Within r2SCAN+rVV10, zinc beryllium telluride (ZnBe2Te3) (Cc) is found to have a volumetric mass density of 5.34 g cm⁻³, a ΔE vs. competing phases of 9 meV/atom and a cohesive energy (E_coh) of 3.30 eV per atom.
alacranite (As8S9) was studied in r2SCAN+rVV10, where its volumetric mass density equals 3.45 g cm⁻³, its ΔE vs. competing phases equals 5 meV/atom and its cohesive energy (E_coh) equals 3.23 eV per atom. Experiment gives it a density of 3.43 g/cm³ (alacranite, directly measured).
Ga3SiCN3 (Pm) was studied in DFT (r2SCAN), where its volumetric mass density equals 5.48 g cm⁻³, its ΔE vs. competing phases equals 52 meV/atom and its cohesive energy (E_coh) equals 4.99 eV per atom.
Within DFT (r2SCAN), Mn3FeS6 (R-3) is found to have a volumetric mass density of 3.88 g cm⁻³, a ΔE vs. competing phases of 53 meV/atom, a cohesive energy (E_coh) of 4.00 eV per atom and a density of states at the Fermi energy of 0.31 per eV per atom.
Within DFT (r2SCAN), manganese nitride (Mn4N3) (I4/mmm) is found to have a volumetric mass density of 6.11 g cm⁻³, a ΔE vs. competing phases of 27 meV/atom and a density of states at the Fermi energy of 0.34 per eV per atom.
Within DFT (r2SCAN), SiNCl (Pca21) is found to have a volumetric mass density of 2.37 g cm⁻³, a ΔE vs. competing phases of -19 meV/atom and a cohesive energy (E_coh) of 4.95 eV per atom.
MgNi6As4 (P-6m2) was studied in DFT (r2SCAN), where its volumetric mass density equals 7.66 g cm⁻³, its ΔE vs. competing phases equals 41 meV/atom, its cohesive energy (E_coh) equals 4.04 eV per atom and its density of states at the Fermi energy equals 0.51 per eV per atom.
Within DFT (r2SCAN), orthorhombic Pt3Si is found to have a volumetric mass density of 17.17 g cm⁻³, a ΔE vs. competing phases of 72 meV/atom, a cohesive energy (E_coh) of 5.96 eV per atom and a density of states at the Fermi energy of 0.23 per eV per atom. Measurements on it find a density of 17.19 g/cm³ (β, CFe3 type).